| compound | symmetry | method | remark | top zone-centre optical mode [cm-1] |
|---|---|---|---|---|
| Sc2HfO4 | Cmmm | DFT (r2SCAN) | without LO-TO splitting | 520 |